{"compound": "a-Ga-Zn-O (cation ratio Ga:Zn = 1:5)", "system": "Zn atom (neighbours O at 1.86, 1.95, 1.96 and 2.10 Å; nearest metal Zn at 2.62 Å; 2.49 Å from the defect) at interstitial H (charge +1; as a hydroxyl; nearest metals Zn at 2.4 Å, Zn at 2.5 Å, Zn at 2.6 Å, Zn at 2.8 Å and Zn at 2.8 Å)", "method": "HSE06 ΔSCF on r2SCAN geometries", "remark": "not checked against measurements; a learned potential made the glass; without the cell's charged background, about 0.2 eV higher per unit of positive charge", "core-level Zn 2p binding-energy shift (relative to its element's mean in the defect-free film) [eV]": -0.38}
{"compound": "α-cristobalite SiO2(101) slab bearing 4.9 single silanols (≡Si-OH) per square nanometer of surface", "system": "band of the bend of OH bonded to Si (mixed with the motion of the slab's own bonds; Si-O stretch of OH bonded to Si; 2 modes per cell) at the reacting site before the step O-HfCl3* + H2O → O-HfCl2(OH)* + HCl (earlier: HfCl4 binds at O-H and loses Cl as HCl), 1.6 nm² cell", "method": "rev-vdW-DF2", "remark": "not checked against measurements; less sure, as it couples to atoms that were held", "infrared intensity (per cell, field normal to the surface) [km/mol]": 130}
{"compound": "θ-alumina", "system": "Hf-vacancy pair (Hf_Al–V_Al), charge +1, spin 3/2, on the Al site with 4 O at a mean 1.77 Å and the Al site with 4 O at a mean 1.77 Å, about Cs symmetry, nucleus: O with 1 Al at 1.81 Å and 1 Hf at 1.98 Å, 2.92 Å from the atom with the most spin", "method": "HSE06", "remark": "the ground state is unsure", "principal ¹⁷O hyperfine value (smallest in size) [MHz]": 13.8, "principal ¹⁷O hyperfine value (middle in size) [MHz]": 15.2, "principal ¹⁷O hyperfine value (largest in size) [MHz]": -96.5, "core-polarization part of the isotropic ¹⁷O hyperfine coupling [MHz]": 31.2}
{"compound": "4-layer GaS with stacking sequence AbbA-BccB-CbbC-AccA", "system": "sites lettered from the bottom, anions in capitals", "method": "rev-vdW-DF2 with spin-orbit coupling", "remark": "not checked against measurements", "share of the conduction band minimum on layer 1 from the bottom [%]": 20, "share of the conduction band minimum on layer 2 from the bottom [%]": 30, "share of the conduction band minimum on layer 3 from the bottom [%]": 30, "share of the conduction band minimum on layer 4 from the bottom [%]": 20}
{"compound": "antipolar orthorhombic (Pbca) HfO2 with N on 3.12% of the anion sites and F on 3.12% of the anion sites", "system": "stress-free, Hf32O60N2F2 cell", "method": "r2SCAN+rVV10", "effective coordination number of N": 4.0, "mean bond length of N [Å]": 2.111}
{"compound": "bulk crystalline MnCl2", "space_group": "R-3m", "system": "etch reaction MnCl2(s) + NMe3(g) → MnCl2(NMe3)(g)", "method": "RPBE//r2SCAN+rVV10", "remark": "only r2SCAN+rVV10 has a lab check's verdict", "overall reaction energy per atom removed [eV]": 0.16}
{"compound": "HfS2 (P-3m1) with 2.08% V substitution for Hf (3.1×10²⁰ cm⁻³)", "system": "bulk layered crystal, periodic array of neutral dopants, at the undoped r2SCAN+rVV10 lattice, no spin-orbit coupling", "method": "LAK on r2SCAN+rVV10 geometries", "remark": "not checked against measurements", "calculated mean energy of the majority-spin impurity band in the gap (above the valence band edge) [eV]": 0.70, "calculated bottom of the majority-spin impurity band in the gap (above the valence band edge) [eV]": 0.68, "calculated top of the majority-spin impurity band in the gap (above the valence band edge) [eV]": 0.73, "filling of the majority-spin impurity band in the gap [%]": 0.0, "share on V of the majority-spin impurity band in the gap [%]": 80, "share on V's neighbors of the majority-spin impurity band in the gap [%]": 12}
{"compound": "Si2H6(a) → SiH3SiH2(a) + H(a) on Ti5Si3(0001)-Si/Ti", "method": "RPBE//rev-vdW-DF2", "remark": "not checked against measurements; the program warned about an electronic state", "reaction energy (each species adsorbed separately) [eV]": -1.13}
{"compound": "Bi3SbTe6", "space_group": "R-3m", "system": "interstitial Pt, an ordered alloy, in the growth that favours it most, with chemical potentials relative to the elements of -1.14 eV for Pt", "method": "r2SCAN+rVV10 with HSE06 band edges", "remark": "a lower state may be missing; the defect may not keep this charge in a larger cell; not checked against measurements", "formation energy with Fermi level at valence band top (charge +3) [eV]": 1.95}
{"compound": "amorphous In-Ga-Zn oxide (In:Ga:Zn = 1:4:1)", "system": "O atom (neighbours Zn at 1.93 Å (which has 5 O), Zn at 1.95 Å (4 O), Ga at 2.05 Å (5 O), In at 2.47 Å (4 O); 3.47 Å from the defect) at an O vacancy (charge 0; the missing O was bonded to 1 In, 1 Ga and 1 Zn; nearest metals Ga at 1.5 Å, In at 1.8 Å, Zn at 2.5 Å, Ga at 3.3 Å and Ga at 3.5 Å), 1 eV broadening, energy scale calibrated to ZnO's measured peak", "method": "LAK with a full core hole on r2SCAN geometries", "remark": "such values missed their lab check; a learned potential made the glass", "onset of the O K-edge absorption (where the cross-section reaches 0.25 Mb) [eV]": 531.78, "centroid of the O K-edge absorption (over 528 to 548 eV) [eV]": 538.45, "peak energy of the O K-edge absorption (1st of 3 peaks) [eV]": 534.8, "peak energy of the O K-edge absorption (2nd of 3 peaks) [eV]": 537.8, "peak energy of the O K-edge absorption (3rd of 3 peaks) [eV]": 546.4}
{"compound": "WCl5(ads) on surface-fluorinated wurtzite-structure ZnO(10-10) with 11.9 F per 100 Å²", "system": "coverage 0.75 per nm², reacted: split into WOCl4 (with O from the surface, on Zn) and Cl (on Zn), 1 W-Cl bond opened", "method": "ωB97M-V//r2SCAN+rVV10", "remark": "not checked against measurements; the surface is metastable, as it has a lower form; other products may be lower", "reactive adsorption energy from the gas (negative if exothermic) [eV]": -2.53}
{"compound": "amorphous In-Ga oxide (In:Ga = 1:5)", "system": "Ga atom (with a share of the trapped electrons; neighbours O at 1.89, 1.95 and 1.98 Å; nearest metal Ga at 2.59 Å; 1.41 Å from the defect) at an O vacancy (charge 0; the missing O was bonded to 3 Ga; nearest metals Ga at 1.4 Å, Ga at 1.6 Å, Ga at 2.8 Å, Ga at 3.2 Å and Ga at 3.4 Å)", "method": "HSE06 on r2SCAN geometries", "remark": "such values missed their lab check; a learned potential made the glass", "quadrupole coupling C_Q of ⁷¹Ga [MHz]": -21.7, "field-gradient asymmetry η": 0.66}
{"compound": "a-In-Ga-O (cation ratio In:Ga = 1:2)", "system": "Ga atom (bonded to 4 O; 3.72 Å from the defect) at interstitial H (charge +1; as a hydroxyl; nearest metals Ga at 2.6 Å, Ga at 2.6 Å, Ga at 2.7 Å, Ga at 3.1 Å and In at 3.3 Å)", "method": "LAK on r2SCAN geometries", "remark": "such values missed their lab check; a learned potential made the glass; includes a lasting rearrangement of the glass; the sign means little, as η is near 1", "quadrupole coupling C_Q of ⁷¹Ga [MHz]": -24.4}
{"compound": "Cl_i defect in amorphous In-Ga-Zn oxide, cation ratio In:Ga:Zn = 1:1:2", "system": "at a site where it rests at charge -1 as a chloride ion, with Cl bonded to Zn at 2.42 Å, Ga at 2.54 Å, Zn at 2.61 Å, Fermi level at the conduction band minimum, against ½Cl2", "method": "HSE06 (relaxed in HSE06)", "remark": "a learned potential made the glass; not checked against measurements; one site in one model; includes a lasting rearrangement of the glass", "formation energy (charge -1) [eV]": -0.70}
{"compound": "the aqueous cleavage of the Hf-O bond of Hf(OH)3-OHf(OH)3 (a cluster model of HfO2) by H3PO4", "system": "1 further explicit water, etchant at 1 mol/L, a path on which the metal first binds the new group", "method": "ωB97M-V/SMD//B3LYP-D4", "remark": "this method missed its lab check; the change with temperature is unreliable; the metal has fewer neighbors than in many solids, so may react far more easily than its film; the metal may hold too few waters; ωB97M-V's barriers on metals are below measured ones; forms with a further bridge, which can be much lower, were left out", "Gibbs energy barrier at 80 °C (largest rise from the reactants or any minimum reached first, even off the path) [kJ/mol]": 62.2, "log10 of the Eyring rate per bond in s⁻¹ (80 °C, 1 mol/L of etchant)": 3.7, "Gibbs energy barrier at 160 °C (largest rise from the reactants or any minimum reached first, even off the path) [kJ/mol]": 66.0, "log10 of the Eyring rate per bond in s⁻¹ (160 °C, 1 mol/L of etchant)": 5.0}
{"compound": "reaction Ru(chd)(CO)3* → Ru(CO)3* + chd* on Ru(0001) precovered with 7.5 CO per nm²", "system": "1.59 nm² cell, chd: 1,3-cyclohexadiene", "method": "harmonic transition-state theory on RPBE//rev-vdW-DF2", "remark": "the barrier may be too high, as the path starts above the reactants' lowest state; the path may rise further; only an estimate, as no saddle converged; may be too fast, as any rise to the separated fragments isn't counted", "log10 of the reaction probability per collision from the gas (300 °C, if the layer doesn't block it)": -39.1}
{"compound": "CH3CH2O adsorbed on Rh(111) precovered with 1.9 (EtCp) per nm²", "system": "1.57 nm² cell", "method": "RPBE//rev-vdW-DF2", "remark": "the same calculation in rev-vdW-DF2 missed its lab check on clean surfaces; the clean surface's cell may differ in width", "change in adsorption energy from the clean surface (positive if weaker) [eV]": -0.06}
{"compound": "the aqueous oxidation of the Ge-Te bond of GeH2(OH)-TeGeH3 (a cluster model of GeTe) by Br2", "system": "3 further explicit waters, etchant at 1 mol/L, multistep oxidation", "method": "ωB97M-V/SMD//B3LYP-D4", "remark": "this method missed its lab check", "Gibbs energy barrier at 25 °C (largest rise from the reactants or any minimum reached first) [kJ/mol]": 28.0, "log10 of the Eyring rate per bond in s⁻¹ (25 °C, 1 mol/L of etchant)": 7.9, "log10 of the second-order Eyring rate constant per bond in L mol⁻¹ s⁻¹ (25 °C, dilute limit)": 7.9}
{"compound": "bare NiSi(010), in the setting Pnma, whose b is the shortest axis", "system": "C atom (bonded to 3 H and B, and to Si of the surface) of intact adsorbed BMe3, coverage 0.89 per nm²", "method": "RPBE ΔSCF on r2SCAN+rVV10 geometries", "remark": "not checked against measurements; the thin slab distorts; the surface is metastable, as it has a lower form", "core-level C 1s binding-energy shift (relative to C bonded to 3 H and B in gaseous BMe3, after adding the adsorbate-free surface's work function) [eV]": -0.95}
{"compound": "a-In-Zn-O (cation ratio In:Zn = 1:2)", "system": "Zn atom (bonded to 4 O; 3.11 Å from the defect) at interstitial H (charge +1; as a hydroxyl; nearest metals Zn at 2.2 Å, In at 2.5 Å, In at 2.7 Å, Zn at 2.8 Å and Zn at 2.9 Å)", "method": "r²SCAN", "remark": "such values missed their lab check; a learned potential made the glass", "quadrupole coupling C_Q of ⁶⁷Zn [MHz]": -7.3, "field-gradient asymmetry η": 0.83}
{"compound": "gaseous AlMe(SMe)", "system": "name: (methanethiolato)(methyl)aluminium", "method": "binary-encounter-Bethe (BEB) theory on G0W0 levels//ωB97X-D3(BJ)", "remark": "this method missed its lab check", "peak total electron-impact ionization cross section [Å²]": 14.4}
{"compound": "SnSSe/HfSe2 heterobilayer (SnSSe on top, ordered Se-Sn-S from the bottom) at the midpoint between the AbC AbC and AbC BcA stackings", "system": "sites lettered from the bottom, anions in capitals, strained to a common lattice", "method": "rev-vdW-DF2", "remark": "not checked against measurements", "electrostatic potential step (vacuum above minus below) [mV]": -363.5}
{"compound": "t-phase HfO2 (space group P42/nmc) with 12.5 cation% Ce", "system": "clamped to the polar phase's (111) plane at +2% biaxial strain, in its own lowest orientation, one quasi-random Hf28Ce4O64 cell", "method": "HSE06 on r2SCAN+rVV10 geometries", "remark": "not checked against measurements; the tetragonal cell is distorted, and is tetragonal only on average", "highest filled level relative to the polar Pca21 film's (aligned at the anions) [eV]": -0.07, "lowest empty level relative to the polar Pca21 film's (aligned at the anions) [eV]": -0.02}
{"compound": "a-Ga-Zn-O (cation ratio Ga:Zn = 5:1)", "system": "Ga atom (bonded to 5 O; 3.20 Å from the defect) at interstitial H (charge -1; as a hydroxyl; nearest metals Ga at 2.4 Å, Ga at 2.6 Å, Zn at 2.7 Å, Ga at 3.0 Å and Ga at 3.2 Å)", "method": "r²SCAN", "remark": "not checked against measurements; a learned potential made the glass; metals trap two of the electrons; includes a lasting rearrangement of the glass; without the cell's charged background, about 0.2 eV higher per unit of positive charge; with the core hole its sign may differ", "initial-state Ga 1s binding-energy shift (relative to its element's mean in the defect-free film) [eV]": -0.36, "initial-state Ga 1s binding-energy shift (relative to the same atom without the defect) [eV]": -0.08}
{"compound": "diffusion of H along the Σ9 (221)[1-10] symmetric tilt grain boundary of fcc Ir", "method": "RPBE", "remark": "the same calculation in r2SCAN missed its lab check", "activation energy including any defect formation (along [1-10]) [eV]": 0.17, "activation energy including any defect formation (along [11-4]) [eV]": 0.86, "activation energy in the easiest direction minus the bulk's [eV]": -0.14, "activation energy in the easiest direction minus the bulk's, plus the segregation energy [eV]": -0.92}
{"compound": "OH-terminated m-HfO2(-111) (terminal OH: 2.3 nm⁻², bridging OH: 2.3 nm⁻²)", "system": "Cl atom (in Cl5W; bonded to W; Cl-W 2.32 Å; one of 2 alike) of reacted WCl6 (split into Cl5W (on Hf and O) and Cl (on Hf)), coverage 0.76 per nm²", "method": "r2SCAN+rVV10", "remark": "other products may be lower", "height above the adsorbate-free surface's top heavy atom [Å]": 3.9}
{"compound": "hafnon (hafnium silicate)", "system": "N substituting for O (N_O), net spin 1 μB at charge +4 and 2 μB at charge +3", "method": "HSE06", "remark": "it has rearranged away from the named sites; the same atoms are lower as another defect; one charge is never the lowest (negative U); the spin is unsure; one vibration describes it poorly; from an extrapolated curve; such values missed their lab check", "Huang Rhys factor (charge +4, from the geometry of charge +3)": 65}
{"compound": "gas-phase ligand exchange TiH(CH3)Cp2 + SiH4 → TiH2Cp2 + SiH3CH3", "method": "ωB97X-D3(BJ)", "Ti-C distance (reacting bond in the first reactant) [Å]": 2.14, "Ti-C Mayer bond order (reacting bond in the first reactant)": 1.08, "Hirshfeld charge on the Ti in the first reactant [e]": 0.29, "Si-H distance (reacting bond in the second reactant) [Å]": 1.48, "Si-H Mayer bond order (reacting bond in the second reactant)": 0.96, "Hirshfeld charge on the Si in the second reactant [e]": 0.29}
{"compound": "amorphous In-Ga-Zn oxide (In:Ga:Zn = 2:1:3)", "system": "O atom (bonded to 2 In and 2 Zn; to 1 In and 2 Zn without the defect; 3.24 Å from the defect) at an O vacancy (charge +2; the missing O was bonded to 3 In and 1 Zn; nearest metals In at 2.1 Å, In at 2.4 Å, In at 2.7 Å, Zn at 2.8 Å and Zn at 3.4 Å)", "method": "r²SCAN", "remark": "not checked against measurements; a learned potential made the glass; includes a lasting rearrangement of the glass; without the cell's charged background, about 0.2 eV higher per unit of positive charge; with the core hole its sign may differ", "initial-state O 1s binding-energy shift (relative to its element's mean in the defect-free film) [eV]": 0.19, "initial-state O 1s binding-energy shift (relative to the same atom without the defect) [eV]": 0.60}
{"compound": "initially bare MgO(100), then modified (O replaced by 2 Cl: 5.7 per nm²)", "system": "recoil ejection of MgCl from the surface, kick along the outward normal to the group MgCl as a whole with ligands that it shared with its neighbours, which has 5 Mg-Cl and 1 Cl-Mg bonds to the surface and whose Mg lies 1.42 Å below the highest atom, 1.41 nm² cell at 0 K, one trajectory after a recoil of 7.92 eV, the departing fragment being the kicked atoms with any ligands that hung on them, less any that have broken away", "method": "r2SCAN molecular dynamics", "rise of the departing fragment (at 10.16 fs) [Å]": 0.51, "rise of the departing fragment (at 21.25 fs) [Å]": 1.05, "rise of the departing fragment (at 32.84 fs) [Å]": 1.57, "rise of the departing fragment (at 43.04 fs) [Å]": 2.01, "rise of the departing fragment (at 56.55 fs) [Å]": 2.54, "rise of the departing fragment (at 70.92 fs) [Å]": 3.03}
{"compound": "amorphous In-Ga-Zn-O (In:Ga:Zn = 1:3:2)", "system": "Zn atom (bonded to 4 O at 1.91 to 2.17 Å), defect-free, quenched sample 8", "method": "r2SCAN with semicore states", "remark": "such values missed their lab check; a learned potential made the glass", "quadrupole coupling C_Q of ⁶⁷Zn [MHz]": -26.0}
{"compound": "amorphous InGaZnO4 with 6.9 OH per nm²", "system": "band of the C-H stretch of CH bonded to two C and O (one mode per cell) at the reacting site after the step O-AlMe(OiPr)* + H2O → O-Al(OH)(OiPr)* + CH4 (earlier: AlMe2(OiPr) monomer binds at O-H and loses Me as CH4), 1.2 nm² cell", "method": "rev-vdW-DF2", "remark": "not checked against measurements; one small patch, and a learned potential made the glass; the product may have lower forms", "infrared intensity (per cell, field normal to the surface) [km/mol]": 0.2}